Simulation summary

According to OFR2, W substituting for Nb in NbAs2 (C2/m) (1 in 16) has a theoretical energy gap between occupied and unoccupied states of 0.000 eV.

According to DFT-PBEsol, Sb substituting for Ge in Cs3GeF7 (P4/mbm) (1 in 4) has a total magnetization of the cell of 1 Bohr magnetons and a highest spin moment of any atom of 0.211 Bohr magnetons.

According to DFT-r2SCAN, Cs2PbSn2Te4 (010) (C2/m) (6.6 Å thick layer) has a theoretical Eg^dir of 1.238 eV.

According to DFT-HSE06, Ge7S2Te5 (Cm) has a theoretical largest Eg near the Fermi energy of 0.820 eV and a theoretical energy gap between occupied and unoccupied states of 0.820 eV.

According to DFT-r2SCAN, Fe4Pt3Cu2 (C2/m) (remark: doubtful: it includes the strain energy of another functional's geometry) has a heat of formation of -0.17 eV atom⁻¹.

According to r2SCAN+SOC, a neutral S vacancy (site 3 of 3) in Ta4MoS3Se7 (R3m) (45-atom cell, from the pure elements) (remark: doubtful: it includes the strain energy of another functional's geometry) has an energy of formation of 2.99 eV.

At the DD-r2SCANH level, pyrochlore In2Ge2O7 shows a theoretical largest Eg near the Fermi energy of 4.109 eV and a theoretical energy gap between occupied and unoccupied states of 4.109 eV. Experimentally, In2Ge2O7 (C2/m) has a band gap of 4.43 eV.

At the r2SCAN+D3(BJ) level, BaMg2O3 (100) (Immm) (5.3 Å thick layer) shows a theoretical bandgap energy of 2.52 eV.

According to DFT-HSE06, IrZn2Ge (0001) (P6_3/mmc) (8.2 Å thick layer) has a work function φ of 3.87 eV.

At the DFT-r2SCAN level, KAgF6 (11-20) (R-3m) (3.8 Å thick layer) shows a surface energy of 0.12 J m⁻².

According to DFT-r2SCAN, Al_Hg in Hg2NiTeO6 (R-3) (substitution level 1/8) (remark: not the ground state) has a length of lattice vector a of 5.455 Å, a lattice constant c of 13.71 Å, a ⟨d⟩ from the doped site to its 3 NNs of 1.930 Å and a relative variation of the volume per atom of -0.540 %.

At the DFT-PBEsol level, a (11-20) slab of GdCuO2 (approximately 7 Å thick, indexed in the ordered unit cell, with Ga on the outermost Gd sites) shows an ionisation energy of 5.39 eV.

According to DFT (LDA), a neutral Si vacancy (next to 4 Si, 2 Ti and 2 Zr) in ZrTiCu2Si4 (P4mm) (32-atom cell) has a N(E) within ~0.4 eV of EF of 0.445 states/eV per atom.

At the DFT-PBEsol level, neutral V_Sc (next to 2 B, 2 Br and 2 Cl) in Sc4BBrCl4 (C2/m) (30-atom cell, chemical potentials of the pure elements) shows an energy of formation of 3.19 eV.

At the r2SCAN+rVV10 level, As substituting for Se in Ge2SSe (P3m1) (1 in 9) shows a N(E) within ~0.4 eV of EF of 0.082 states/eV per atom.

According to DFT-HSE06, GaAlSb2 (Pmm2) has a theoretical largest Eg near the Fermi energy of 1.244 eV and a theoretical energy gap between occupied and unoccupied states of 1.244 eV.

According to DFT-r2SCAN, Pd5AuAl6 (001) (P2/m) (19.5 Å thick layer) has a surface energy of 1.30 J m⁻².

At the GAM level, Pt5B2 (110) (C2/c) (9.0 Å thick layer) shows a theoretical bandgap energy of 0.00 eV.

According to PET-OMat-S (machine-learned potential), ordered In0.5GaSc0.5YN3 (Amm2) has an atomic volume of 14.5 Å³ per atom.

According to rVV10, neutral S_Se in ordered W0.25Mo0.75S1.5Se0.5 (Imm2) (24-atom simulation cell) has a theoretical largest Eg near the Fermi energy of 0.681 eV and a theoretical energy gap between occupied and unoccupied states of 0.681 eV.

According to DFT-PBEsol, neutral Ni_Co in FeCoPtNi (I-4m2) (32-atom cell, chemical potentials of the pure elements) has an energy of formation of -0.14 eV.

According to MACE-MPA-0 (machine-learned potential), a neutral Te vacancy (site 2 of 2) in CdHgTe2 (P21/c) (32-atom cell, from the pure elements) (remark: doubtful: it includes the strain energy of another functional's geometry) has an energy of formation of 1.18 eV.

According to DSH, Sb substituting for S (site 3 of 4) in TiSn3S8 (P-3m1) (1 in 24) (remark: doubtful) has a theoretical largest Eg near the Fermi energy of 0.293 eV, a theoretical energy gap between occupied and unoccupied states of 0.000 eV, a total magnetization of the cell of 0.000 Bohr magnetons and a highest spin moment of any atom of 0.000 Bohr magnetons.

At the DFT-r2SCAN level, Ti4CrN4 (I4/m) shows a net spin moment of 0.14 μB/atom.